Simulation summary

Formula & Symmetry & Case & Method & Remark & Result \\
\hline
NbPt$_{3}$S$_{8}$ & P$\bar{3}$m1 & - & r2SCAN+D3(BJ) & - & D(E) averaged from about 0.4 eV below to about 0.4 eV above E$_{F}$ 0.310 states/eV per atom; G$_{VRH}$ 22.38 GPa; Young's modulus E in the Hill approximation 57.60 GPa; elastic tensor component C$_{11}$ 143.0 GPa; elastic tensor component C$_{12}$ 66.43 GPa; elastic tensor component C$_{13}$ 22.81 GPa \\
NbTi$_{2}$Mo$_{2}$S$_{10}$ & Cm & neutral Ti vacancy (site 2 of 2), 30 atoms/cell & HSE12s & doubtful: the cell, or its vacuum, may be too small for this result & D(E) averaged from about 0.4 eV below to about 0.4 eV above E$_{F}$ 0.242 states/eV per atom \\
In2AsSb & P4/nmm & Si substituting for As, 1 in 8 & LDA & - & D(E) averaged from about 0.4 eV below to about 0.4 eV above E$_{F}$ 0.386 states/eV per atom \\
Ta$_{3}$Nb$_{3}$Pt$_{2}$ & R32 & neutral Nb vacancy, 32 atoms/cell & HSE & - & D(E) averaged from about 0.4 eV below to about 0.4 eV above E$_{F}$ 0.659 states/eV per atom \\
La2PtPd3Al4 & P-4m2 & Ga substituting for Al (site 2 of 3), 1 in 16 & r²SCAN & - & D(E) averaged from about 0.4 eV below to about 0.4 eV above E$_{F}$ 0.682 states/eV per atom \\
Pd2Te2SeS & - & B substituting for Se in a sheet, 1 in 4 & r2SCAN-L & - & D(E) averaged from about 0.4 eV below to about 0.4 eV above E$_{F}$ 0.466 states/eV per atom \\
Au$_{3}$Ag$_{3}$In$_{2}$ & P3m1 & - & optB88-vdW & - & D(E) averaged from about 0.4 eV below to about 0.4 eV above E$_{F}$ 0.329 states/eV per atom \\
CaY2Cu & P4/mmm & neutral Y interstitial, 32-atom cell & HISS & - & D(E) averaged from about 0.4 eV below to about 0.4 eV above E$_{F}$ 0.758 states/eV per atom \\
Ba3BiO & R-3m & Sb substituting for Bi, 1 in 7 & r²SCAN & - & D(E) averaged from about 0.4 eV below to about 0.4 eV above E$_{F}$ 0.516 states/eV per atom \\
W2TiMoS8 & P3m1 & V substituting for Mo, 1 in 4 & GFN1-xTB (tight binding) & doubtful: it relaxed to a cell whose proportions differ from the given one's by over 8% & D(E) averaged from about 0.4 eV below to about 0.4 eV above E$_{F}$ 0.402 states/eV per atom \\
NbWPd$_{2}$Si$_{2}$ & P2$_{1}$/m & - & GGA-PBEsol & - & D(E) averaged from about 0.4 eV below to about 0.4 eV above E$_{F}$ 0.494 states/eV per atom \\
Mn$_{8}$Fe$_{3}$NiAs$_{4}$ & P$\bar{4}$3m & - & WC & doubtful & D(E) averaged from about 0.4 eV below to about 0.4 eV above E$_{F}$ 0.820 states/eV per atom; near-E$_{F}$ spin polarization 52.84 %; highest spin magnetic moment among all atomic sites 2.614 μ_B \\
γ-Nb$_{5}$Si$_{3}$ & - & Si-site As, substitution level 1/12 & HSE & - & D(E) averaged from about 0.4 eV below to about 0.4 eV above E$_{F}$ 0.412 states/eV per atom \\
LaAu5 & P6/mmm & Zn substituting for Au (6-fold site), 3.33% Zn & HSE & - & D(E) averaged from about 0.4 eV below to about 0.4 eV above E$_{F}$ 0.448 states/eV per atom \\
W2B & I4/mcm & Mn substituting for W, 25% Mn & BLYP & - & D(E) averaged from about 0.4 eV below to about 0.4 eV above E$_{F}$ 0.574 states/eV per atom; near-E$_{F}$ spin polarization -10.23 %; total magnetization of the cell 1.762 μ_B; highest spin magnetic moment among all atomic sites 1.842 μ_B \\
Pb3Sn2HgTe6 & Pm & Sb substituting for Te (next to 5 Pb and 1 Sn), 1 in 12 & r²SCAN & doubtful: the cells may differ in a second way, such as a distortion that only some of them made, so their differences needn't come from the stated change & D(E) averaged from about 0.4 eV below to about 0.4 eV above E$_{F}$ 0.305 states/eV per atom \\